{"compound": "amorphous mixed oxide of indium, gallium and zinc in the atomic proportions 2:3:1", "system": "O atom (bonded to 2 In and 1 Ga at 1.85 to 2.12 Å), defect-free, melt-quenched sample 4", "method": "LAK on r²SCAN geometries", "remark": "such values missed their lab check; a learned potential made the glass", "quadrupole coupling C_Q of ¹⁷O [MHz]": 4.20}
{"compound": "α-PdCl2(110)", "system": "reaction Pd* + 2 Cl* + THF(g) → Pd vacancy + PdCl2(THF)(g) at a top Pd atom (originally bonded to 4 Cl), 1.55 nm² cell", "method": "r²SCAN+rVV10", "remark": "not checked against measurements", "overall reaction energy per atom removed [eV]": 3.98}